1. CdBa (110) (#221), film thickness 11.7 Å: r²SCAN E_surf 0.47 J m-2
2. Th2N2Se (11-20) (#164), film thickness 4.0 Å: mBEEF (remark: doubtful: it includes the strain energy of another functional's geometry) E_surf 0.94 J m-2
3. barium metatantalate (BaTa2O6) (#162), (11-20) face, film thickness 8.0 Å: BLYP (remark: doubtful: it includes the strain energy of another functional's geometry) E_surf 0.72 J m-2
4. half-Heusler RhMnSb (110), film thickness 6.4 Å: PBEsol E_surf 1.46 J m-2
5. AlCuAg (100) (#107), film thickness 7.8 Å: MACE-MPA-0 (machine-learned potential) E_surf 1.19 J m-2
6. Pt4W (110) (#87), film thickness 13.2 Å: HSE06 (remark: doubtful: it includes the strain energy of another functional's geometry) E_surf 2.40 J m-2
7. Ti6C2O (001) (#136), film thickness 9.2 Å: rMS-RPBEl (remark: doubtful: it includes the strain energy of another functional's geometry) E_surf 3.11 J m-2
8. Mg3TiNi4 (P4/mmm), (110) surface, 10.5 Å film: BEEF-vdW (remark: doubtful: it includes the strain energy of another functional's geometry) E_surf 1.39 J m-2
9. InAgPdRh (110) (#216), film thickness 9.0 Å: MACE-MPA-0 (machine-learned potential) E_surf 1.06 J m-2
10. TaBa2S2Se2 (100) (#139), film thickness 9.5 Å: rev-vdW-DF2 (remark: doubtful: it includes the strain energy of another functional's geometry) E_surf 0.66 J m-2
11. Ta3W4Mo2 (P-3m1), (10-10) surface, 7.8 Å film: r²SCAN+SOC E_surf 3.46 J m-2
12. Al2CoHf (001) (#63), film thickness 6.6 Å: r²SCAN E_surf 2.23 J m-2
13. BiSnIn (11-20) (#156), film thickness 6.8 Å: r²SCAN E_surf 0.21 J m-2
14. Pd8Mg (110) (#139), film thickness 11.7 Å: r²SCAN E_surf 1.67 J m-2
15. NiIrScMg (110) (#216), film thickness 11.0 Å: vdW-DF3-opt2 (remark: doubtful: it includes the strain energy of another functional's geometry) E_surf 1.74 J m-2
16. Ni3Cu4 (C2/m), (100) surface, 4.1 Å film: BEEF-vdW (remark: doubtful: it includes the strain energy of another functional's geometry) E_surf 1.68 J m-2